DFT results

formula, symmetry, system, theory, remark, result
Ta₂WS₅Se, Cm, "Te_{S} (site 3 of 3), 1 of 20 replaced", SCAN+rVV10, -, electronic DOS in a window of about ±0.4 eV centered on the Fermi energy 0.496 states/eV per atom
Ga₃NPSb, Cm, -, MACE-MPA-0 (machine-learned potential), -, formation energy -0.15 eV/atom
zinc-blende InBi, -, -, r2SCAN, -, electronic DOS in a window of about ±0.4 eV centered on the Fermi energy 0.087 states/eV per atom
Cs₃H₂F, P-3m1, "V_{H}×, 24-site supercell", HSE06, -, calculated widest DOS gap near the Fermi level EF 2.644 eV; calculated occupied-unoccupied gap 0.965 eV; net magnetic moment of the simulation cell (spin only) 1 μB; maximum site-projected spin moment 0.018 μB
Ta₂WMoS₈, Imm2, "O_{S} (site 3 of 4), 1 of 16 replaced", HSE06+D3(BJ), -, substitution energy -1.71 eV
InGa₃P₃As, R3m, "V_{Ga}× (site 1 of 3), 32-atom cell, μi = μi(pure element)", r2SCAN, doubtful, E_form 2.58 eV
NaRuPb₂O₆, P2₁/c, -, SevenNet-l3i5 (machine-learned potential), -, incompressibility 56 GPa
TaW₃S₃Se₅, P1, "vanadium incorporated on the W sublattice (next to 1 S and 5 Se), 1 of 6 replaced", rVV10, -, electronic DOS in a window of about ±0.4 eV centered on the Fermi energy 0.472 states/eV per atom
Si₄C, I4₁/amd, "Ge_{Si} (next to 2 C), 1 of 40 replaced", r2SCAN+SOC, doubtful: it includes the strain energy of another functional's geometry, substitution energy 0.42 eV
MoO3-II, P21/m, "Cd substituting for Mo, 1 in 8", optB86b-vdW, doubtful: it includes the strain energy of another functional's geometry, substitution energy 10.51 eV
Co₂Ni₂Ge₃Si₅, Cm, -, HSE06, -, formation energy -0.23 eV/atom
RhCo₄, P-6m2, "Ru_{Rh}, x_Ru = 25%", HSE12s, doubtful: the cell isn't fully relaxed, electronic DOS in a window of about ±0.4 eV centered on the Fermi energy 0.290 states/eV per atom; spin polarisation in the vicinity of the Fermi level -8.65 %; net magnetic moment of the simulation cell (spin only) 38.4 μB; maximum site-projected spin moment 2.539 μB
MgCdIn₄O₈, C2/m, -, rMGGAC, -, calculated widest DOS gap near the Fermi level EF 1.216 eV; calculated occupied-unoccupied gap 1.216 eV
TaW₂S₆, Cm, "P_{S} (site 1 of 6), 1 of 30 replaced", r2SCAN+D3(BJ), -, substitution energy 1.98 eV
SrAl₂TiO₆ (100) surface, C2/c, 7.8 Å thick layer, PBEsol, -, ionisation energy 6.94 eV
ZrSn3Se8, P2/m, -, r2SCAN+D3(BJ), -, cell volume per atom 26.4 A^3/atom
pyrite-type PdN₂, -, "Li_{Pd}, 1 of 16 replaced", PET-MAD-S 1.6 (machine-learned potential), -, substitution energy -2.25 eV
Ba₂In₅Ga₃, C222, -, r2SCAN, -, length of lattice vector a 6.828 Å; b-axis lattice constant 6.837 Å; c-axis length 11.64 Å
BaMgLaBiO₅, Imm2, -, PBEsol, -, cell volume per atom 15.0 A^3/atom
La₄SnSb₂, I-42d, "V_{Sb}×, 28-atom cell, μi = μi(pure element)", PBEsol, -, E_form 3.74 eV
PtCuAl₆, Pmmm, -, optB88-vdW, -, electronic DOS in a window of about ±0.4 eV centered on the Fermi energy 0.354 states/eV per atom
MgNiIn, Pnma, -, PBEsol, -, electronic DOS in a window of about ±0.4 eV centered on the Fermi energy 0.483 states/eV per atom
V₄MoMn₅ (110) surface, P4/mmm, 8.1 Å thick layer, r2SCAN, -, mean nearest-neighbor separation 2.403 Å; separation of the film's two opposite outermost atomic planes 6.453 Å; minimum nearest-neighbour distance 2.311 Å
Ba₃Ag₇In₂, R-3m, -, PBEsol, -, formation energy -0.21 eV/atom